Computed values

r2SCAN run on orthorhombic InAlBSb3 (Pmn21, #31) finished: electron effective mass m* = 0.06 m₀
SCAN run on rhombohedral CaPS3 (R-3, #148) finished: electron effective mass m* = 0.93 m₀
HISS run on CaSnTe2 (P4/mmm) finished: electron effective mass m* = 0.11 m₀
PBEsol+D3(BJ) run on Mg2Zn2CdS5 (Cm) finished: electron effective mass m* = 0.19 m₀